Computed values

| Compound | Space group | Case | Method | Remark | Result | measured |
|---|---|---|---|---|---|---|
| monoclinic BiSc₂SbSe₂Te₄ | Pm, #6 | - | SevenNet-0 (machine-learned potential) | - | K_0 14 GPa | - |
| monoclinic Li₄GeSiS₆ (010) | Cm, #8 | 17.7 Å film | DFT-PBE | - | calculated bandgap energy 2.35 eV | - |
| cubic RbCl (110) | Pm3̄m, #221 | 13.7 Å film | PBE+D3(BJ) | - | valence band maximum below the vacuum level 5.47 eV | - |
| tetragonal Fe₂PCl | P4mm, #99 | - | rev-vdW-DF2 | doubtful | E_f -0.13 eV per atom | - |
| BePbAs2 | R3m | - | DFT-PBE | - | density of states N(E) averaged over approximately E_F ± 0.4 eV 0.146 states/eV per atom | - |
| hexagonal TaC | P6₃mc, #186 | P_Ta (site 2 of 2), 1 in 16 | vdW-DF-cx | - | density of states N(E) averaged over approximately E_F ± 0.4 eV 0.349 states/eV per atom | - |
| SiCO4 | C2221 | (110) surface, 13.5 Å film | DFT-HSE06 | - | calculated minimum vertical band gap 5.082 eV | - |
| hexagonal TaWS₄ | P6̄m2, #187 | Cr_Ta, 1 in 4 | r2SCAN+rVV10 | - | density of states N(E) averaged over approximately E_F ± 0.4 eV 0.318 states/eV per atom | - |
| RuCoSi₂ | - | thin film exposing the (100) face, about 9 Å thick, with Ir for the outermost Ru | DFT-PBE | - | density of states N(E) averaged over approximately E_F ± 0.2 eV 0.680 states/eV per atom | - |
| tetragonal ordered Cd₀.₅Zn₀.₅Te (110) | I4̄2d, #122 | 6.7 Å film | DFT-HSE06 | - | calculated bandgap energy 2.31 eV | - |
| orthorhombic NbMoN₂ | Pmm2, #25 | neutral Nᵢ, 32-atom cell | PW91 | - | density of states N(E) averaged over approximately E_F ± 0.4 eV 0.358 states/eV per atom | - |
| HfO2 | P42/nmc | neutral O vacancy, under +1% of biaxial strain in the (001) plane, 24-atom cell | HSE06@PBE | - | calculated largest energy gap near the Fermi level 3.487 eV; calculated E_gap (HOMO-LUMO) 2.250 eV | undoped HfO2 (amorphous): band gap 5.7 eV (electron energy loss spectroscopy) |